Simulation summary

gaseous ScH(NEtMe)2, name: bis(ethylmethylamido)hydridoscandium by ωB97X-D3(BJ) => net atomic charge of scandium in the Hirshfeld scheme 0.62 e, Hirshfeld net atomic charge of the lone H substituent at the central Sc -0.26 e, least positive Hirshfeld charge on one ethylmethylamido ligand -0.19 e, most positive Hirshfeld charge on one ethylmethylamido ligand -0.17 e